We ran r2SCAN+rVV10 on an AlB2-type ThNi₂(0001)/rhombohedral AlF₃(011̄2) stack and found that its shortest interatomic distance across the interface is 2.49 Å and its dipole potential step across the interface is -2.78 eV.